Computed values

Crystal  Space group  Theory  Remark  Heat of formation [eV/atom]
KSnF3 (potassium trifluorostannate(II))  R-3, no. 148  mBEEF  doubtful: it includes the strain energy of another functional's geometry  -2.68